Simulation summary

Formula & System & Theory & Remark & Transition level above valence band of Si (-1/-2) [eV] & Transition level below conduction band of Si (-1/-2) [eV] & Transition level above valence band of amorphous SiO2 (-1/-2) [eV] & Transition level below conduction band of amorphous SiO2 (-1/-2) [eV] \\
\hline
interstitial O near the interface of SiO2 on Si(110) & 1.2 Å into the Si from interface 2, bonded to 2 Si at charge 0, bonded to 2 Si at charge -2 & HSE & one site in one model; a metastable level; its rebonding leaves an atom further out short of a bond; a charge may be bound only by the small cell; this method missed its lab check & 1.03 & 0.09 & 4.63 & 2.84 \\